First-principles data

H/Si(110) at a coverage of one H on every top-layer Si atom, etch step (*Si)(*SiH)2SiH + MeOH(g) → (*Si)(*SiH)2Si(OCH3) + H2(g) (MeOH replacing H), 1.25 nm² supercell
functional: transition-state theory on HSE06-D3(BJ)//r2SCAN+rVV10 with a CCSD(T) cluster correction
remark: r2SCAN+rVV10 missed its lab check on barriers
log10(r/s⁻¹) for barrier crossing per vacant site from the gas at 1 Torr and 25 °C: -23.4
log10(r/s⁻¹) for barrier crossing per vacant site from the gas at 1 Torr and 250 °C: -12.6
log10(r/s⁻¹) for barrier crossing per vacant site from the gas at 1 Torr and 600 °C: -6.6
log10 of the rate constant in s⁻¹ for reaction from the adsorbed state at 25 °C: -16.3
log10 of the rate constant in s⁻¹ for reaction from the adsorbed state at 250 °C: -4.4

amorphous SiO2 (4.1 OH/nm²), etch step (*O)3Si(OH) + H2O(g) → (*O)2Si(OH)2 + *OH (H2O breaking the Si-O back bond), site with one Si atom initially bonded to four O atoms (1.60, 1.63, 1.64, 1.64 Å), 1.45 nm² surface cell
functional: transition-state theory on RPBE//r2SCAN+rVV10
remark: r2SCAN+rVV10 missed its lab check on barriers; a higher saddle may lie on the way; one patch of a glass that a learned potential made; one site of one small amorphous model; the surface is metastable, as it has a lower form
log10(rate/s⁻¹) per free site, from the gas at 1 Torr and 25 °C: -22.2
log10(rate/s⁻¹) per free site, from the gas at 1 Torr and 250 °C: -12.0
log10(rate/s⁻¹) per free site, from the gas at 1 Torr and 600 °C: -6.4
log10 of the rate constant (s⁻¹) from the adsorbed state at 25 °C: -14.1